Formula  Space group  System  Theory  Remark  Result
ferroelectric orthorhombic zirconia  -  iridium incorporated on the zirconium sublattice  r2SCAN with HSE06 band edges  spin-orbit coupling matters here, and is left out; less sure for a partly filled d or f shell; the carriers may be the host's own; a charge may not be stable; the host's gap may be too narrow  transition level above valence band (+3/+2) 0.54 eV; transition level below conduction band (+3/+2) 4.96 eV
GaF(NH₂) + F channel of gas-phase GaF₂(NH₂) dissociation  -  -  r2SCAN-D4//ωB97X-D3(BJ)  not checked against measurements  bond dissociation energy at 0 K 5.31 eV
interstitial C at the metastable form of the coincidence interface of RuAl(110) with O-terminated α-quartz SiO2(0001)  -  one solute per 1.26 nm² of interface, lattice-matched at 10:6 surface cells with a 0° twist, mismatch strain of 1.1% and -1% taken up by SiO₂  GGA-PBEsol  the same calculation in r2SCAN missed its lab check; an idealized interface, with no sites tried inside the SiO2; the partner has distorted; the clean interface may be only metastable; the interface was relaxed in a higher electronic state; the conductor would break within itself first; the fracture surfaces are metastable; the bare oxygen-rich face may have a lower form  Rice-Wang change in the work of separation per solute atom (negative if embrittling) (solute on the RuAl fracture surface) -0.34 eV
yttrium- and gallium-doped Pca2_1 Hf₀.₅Zr₀.₅O₂ with the two dopants on 6.25% and 6.25% of the cation sites respectively and 3.12% of the O sites vacant for charge compensation  -  at zero stress, single quasirandom Hf₁₄Zr₁₄Y₂Ga₂O₆₂ supercell without domain walls, tensor axes: 1 long axis, 3 along P (P = 0 in fluorite)  GGA-PBEsol  not checked against measurements  piezoelectric constant d33 -1.3 pm/V; piezoelectric constant d31 0.1 pm/V; piezoelectric constant d32 -4.0 pm/V; piezoelectric constant d15 0.7 pm/V; piezoelectric constant d24 10.8 pm/V; piezoelectric constant d33,f of a clamped film (along c) -2.67 pm/V
dissociative electron attachment to gas-phase ZrCl(OH)₃ producing ZrCl(OH)₂⁻ and OH  -  -  r2SCAN-D4//ωB97X-D3(BJ)  not checked against measurements  thermochemical threshold energy at 0 K 4.77 eV
wurtzite AlN with Mg on 12.5% of the cation sites and Hf on 12.5% of the cation sites, with the dopants filling whole columns along c  -  stress-free, Al36Mg6Hf6N48 cell  DFT-LDA  -  longitudinal sound speed along c at open circuit 8.40 km/s
anatase (titanium dioxide)  -  rhodium incorporated on the titanium sublattice  r2SCAN with HSE06 band edges  -  zero phonon line (electron capture at charge +1) 2.07 eV; relaxation energy (electron capture at charge +1) 0.59 eV; mean phonon energy (electron capture at charge +1) 82 meV; lower bound on the Huang Rhys factor (electron capture at charge +1) 7.2; classical barrier to nonradiative capture (electron capture at charge +1) 0.92 eV; emission width at 300 K (electron capture at charge +1) 0.54 eV
β-PbF2(111)  -  reaction Pb* + F* + Sn(acac)2(g) → Pb(acac)* + SnF(acac)(g) at a top Pb atom (originally bonded to 7 F), 1.35 nm² cell  rev-vdW-DF2//r2SCAN+rVV10  not checked against measurements  reaction energy of the ligand's uptake 0.19 eV
aqueous cleavage of the Si-Si bond of SiH(OH)-SiH2 in the ring SiH(OH)(SiH2)4 (a cluster model of amorphous silicon) by HF2⁻  -  1 M etchant, 3 more waters treated explicitly, associative channel  LC-ωPBE-D3(BJ)/SMD//B3LYP-D4  this method missed its lab check  Gibbs energy of the product complex relative to the separated reactants (25 °C) -94.5 kJ/mol
gas-phase reaction SnH3(SiMe3) → SnH3 + SiMe3  -  -  a collision-limit estimate on CCSD(T)//PBE0-D3(BJ)  not checked against measurements  log10 of an upper bound on the high-pressure rate constant in s⁻¹ (200 °C) -13.5; log10 of an upper bound on the high-pressure rate constant in s⁻¹ (300 °C) -8.0; log10 of an upper bound on the high-pressure rate constant in s⁻¹ (400 °C) -4.1
Al₃Y  P6₃/mmc  interstitial nitrogen  PBEsol + defect scattering theory  not checked against measurements  residual resistivity in the dilute limit (averaged over directions) 41.1 μΩ cm per at.%
the gas-phase dissociative electron attachment e⁻ + Si(OH)(OEt) → Si(OEt)⁻ + OH  -  -  CCSD(T)//ωB97X-D3(BJ)  not checked against measurements  thermochemical threshold energy at 0 K 4.89 eV
single gas-phase pair of neutral Be and Re atoms  -  lowest-energy state found, separate α and β spatial orbitals  scalar-relativistic LDA  unlike r2SCAN's  net number of unpaired spins (2 Å apart) 3
Al_Ni defect 0.7 Å beneath the Si-terminated (111) surface of NiSi₂  -  -  BEEF-vdW on rescaled rev-vdW-DF2 geometries  the same calculation in rev-vdW-DF2 missed its lab check on pure metals; reference state: metastable, as a structure with a displaced host atom lies lower  segregation energy (from the like site 3.8 Å deep, negative if this site is favored) -0.84 eV
InGaZnO₄ with an amorphous structure  -  Ga atom (neighbours O at 1.82, 1.88 and 1.90 Å; nearest metal Zn at 2.80 Å; 3.0 Å from the defect) with the most spin in its sphere at an O vacancy holding one H (charge 0; as H on metal; the missing O was bonded to 2 Ga and 1 Zn; nearest metals Ga at 1.9 Å, Zn at 2.5 Å, Ga at 2.9 Å, Ga at 3.0 Å and In at 3.6 Å)  HSE06 on r2SCAN geometries  a learned potential made the glass; this form is never the stable one in HSE06  net s spin on the atom (in its PAW sphere) 0.116 electrons; net p spin on the atom (in its PAW sphere) 0.122 electrons; net d spin on the atom (in its PAW sphere) 0.007 electrons
antimony-doped wurtzite AlN (25% of cation sites)  -  relaxed lattice parameters and positions (zero stress), one Al₃₆Sb₁₂N₄₈ SQS, no configurational averaging  r2SCAN meta-GGA  -  static permittivity perpendicular to c (at fixed strain) 19.16; static permittivity along c (at fixed strain) 18.17
diamond-cubic Ge  Fd-3m  Ti on Ge's site, net spin 1 μB at charge -1 and 2 μB at charge -2, in a metastable form at charge -1  r2SCAN meta-GGA  it has rearranged away from the named sites; a lower state was found; one charge would lose its carrier to a band; this level is far from its measurements  mass-weighted displacement ΔQ between the charge states (-1/-2) 1.91 amu^½ Å; largest displacement of an atom between the charge states (-1/-2) 0.09 Å
splitting of Ru(NH₂)₂⁺ in vacuum into neutral Ru(NH₂) and the NH₂ cation  -  -  ωB97M-V//ωB97X-D3(BJ)  not checked against measurements  dissociation energy at 0 K 6.88 eV
a-Ga-Zn-O (cation ratio Ga:Zn = 1:5)  -  O atom (bonded to 1 Ga and 2 Zn; 2.93 Å from the defect) at an O vacancy (charge +2; the missing O was bonded to 1 Ga and 3 Zn; nearest metals Zn at 2.1 Å, Zn at 2.2 Å, Zn at 2.3 Å, Ga at 2.4 Å and Zn at 3.5 Å)  r2SCAN meta-GGA  such values missed their lab check; a learned potential made the glass; includes a lasting rearrangement of the glass  quadrupole coupling C_Q of ¹⁷O 4.97 MHz; field-gradient asymmetry η 0.73
W solute at the bcc Mo Σ3 (110) twist boundary  -  substituted for Mo, areal solute concentration 4.75 atoms/nm²  PBEsol + Landauer transport  the same calculation in r2SCAN missed its lab check on pure metals' clean boundaries; the solute hardly binds there; the solute's site lies off the boundary plane; may not be converged  specific resistance added to the clean boundary's 0.013 fΩ m²; specific resistance 0.754 fΩ m²; mean electron reflection probability 47.5 %; Landauer conductance per area 0.6292 ×10¹⁵ S/m²
the gas-phase protolysis MoO2F2 + HI → MoO2FI + HF  -  -  ωB97M-V//ωB97X-D3(BJ)  this method missed its lab check on activation energies  activation enthalpy at 298 K (from separated reactants, singlet path) 52.1 kJ/mol
hydrogenated amorphous carbon (a-C:H) with 36% H (modelled as C96H54)  -  one Ar atom, at one cell's lowest site, centred 2.4 Å from the nearest atom of the undisturbed glass, closest contact Ar to H 2.55 Å  rev-vdW-DF2 on r2SCAN+rVV10 geometries  not checked against measurements; the glass is a bond-switching model  solution energy (from the free gas, negative if bound) 0.04 eV
(101)-oriented α-cristobalite SiO₂ with 4.9 single surface silanol groups per square nanometer  -  etch step (*O)3SiBr + HF(g) → (*O)2SiBrF + *OH (HF breaking the Si-O back bond), periodic slab with a lateral area of 1.63 nm²  HSE06-D3(BJ)//r2SCAN+rVV10  not checked against measurements  adsorption energy before reaction (negative if bound) -0.58 eV; reaction energy (from the separated reactants to the product) 0.76 eV; reaction energy (from the separated reactants to the product, at the best site found) -0.30 eV
Y,Nb co-doped antipolar orthorhombic Pbca HfO₂ with 6.25% Y and 6.25% Nb on the cation sites  -  relaxed lattice parameters and positions (zero stress), one Hf₂₈Y₂Nb₂O₆₄ SQS, no configurational averaging  r2SCAN+rVV10  -  mean Bader charge of Y 2.25 e; mean Bader charge of Hf 2.73 e; mean Bader charge of Nb 2.89 e; mean Bader charge of O -1.35 e
three-Ga-backed N dangling-bond trap near Si₃N₄ on polar-face GaN  -  0.9 Å into the GaN from interface 2, the N face, (000-1), of GaN against Si3N4, total charge 0, reaction: N-H + H′2 → N-H′ + HH′  RPBE + transition-state theory with a kT/h prefactor  one path at one site in one model; not checked against measurements  log10 of the zero-point-corrected forward rate per second (at 125 °C) -12.6; log10 of the zero-point-corrected forward rate per second (at 400 °C) -2.0; log10 of the zero-point-corrected reverse rate per second (at 125 °C) -3.1; log10 of the zero-point-corrected reverse rate per second (at 400 °C) 3.7
single gas-phase pair of neutral Ar and Cu atoms  -  energetically most favorable electronic state identified  scalar-relativistic r2SCAN  -  highest occupied orbital energy (0.2 Å apart) -4.60 eV; highest occupied orbital energy (0.25 Å apart) -2.55 eV; highest occupied orbital energy (0.3 Å apart) -3.62 eV; highest occupied orbital energy (0.35 Å apart) -3.26 eV; highest occupied orbital energy (0.4 Å apart) -3.25 eV; highest occupied orbital energy (0.45 Å apart) -3.90 eV
solid C8H20GeN2O2 (SMILES CN(C)CC[O][Ge][O]CCN(C)C)  -  molecular crystal, space group P212121, 8 formula units per primitive cell  r2SCAN-D4//rev-vdW-DF2  the same calculation in rev-vdW-DF2 missed its lab check on differences between like compounds  static sublimation energy (no vibrations) 90.6 kJ/mol; sublimation enthalpy at 298 K (estimated as the static energy minus 2RT) 85.6 kJ/mol; D4 dispersion part of the static sublimation energy 53.4 kJ/mol
rock salt GaN with Ca on 16.7% of the cation sites and Zr on 16.7% of the cation sites  -  stress-free, one quasi-random Ga32Ca8Zr8N48 cell  r2SCAN+rVV10  -  effective coordination number of Ga 4.2; mean bond length of Ga 2.033 Å; effective coordination number of Zr 5.4; mean bond length of Zr 2.194 Å; effective coordination number of Ca 5.6; mean bond length of Ca 2.404 Å
the gas-phase dissociative electron attachment e⁻ + Si(OH)2(OMe) → Si(OH)(OMe) + OH⁻  -  -  B2GP-PLYP-D3(BJ)//ωB97X-D3(BJ)  not checked against measurements  thermochemical threshold energy at 0 K 1.66 eV
amorphous indium gallium zinc oxide with an atomic ratio of In:Ga:Zn = 4:2:3  -  O atom (bonded to 3 In and 1 Zn; 3.00 Å from the defect) at an O vacancy (charge 0; the missing O was bonded to 1 In, 1 Ga and 1 Zn; nearest metals Ga at 1.5 Å, In at 1.7 Å, Zn at 2.3 Å, In at 3.2 Å and Zn at 3.4 Å)  r2SCAN meta-GGA  not checked against measurements; a learned potential made the glass; with the core hole its sign may differ  initial-state O 1s binding-energy shift (relative to its element's mean in the defect-free film) 0.23 eV; initial-state O 1s binding-energy shift (relative to the same atom without the defect) -0.10 eV
the gas-phase reaction SnMe3(OEt) → SnMe3(OH) + C2H4  -  -  transition-state theory on ωB97M-V//PBE0-D3(BJ)  not checked against measurements  log10 of the high-pressure rate constant in s⁻¹ (200 °C) -14.8; log10 of the high-pressure rate constant in s⁻¹ (300 °C) -9.7; log10 of the high-pressure rate constant in s⁻¹ (400 °C) -6.2
TaN  P-6m2  Co migration by the vacancy mechanism, on Ta's site, paired with a vacancy of Ta, rich limits set by the pure elements or spontaneous vacancies, ignoring other compounds  optB86b-vdW on r2SCAN geometries  the same calculation in r2SCAN missed its lab check; diffusion in real samples may be far faster  activation energy of diffusion with equilibrium vacancies (Ta-rich) 6.17 eV; activation energy of diffusion with equilibrium vacancies (N-rich) 3.50 eV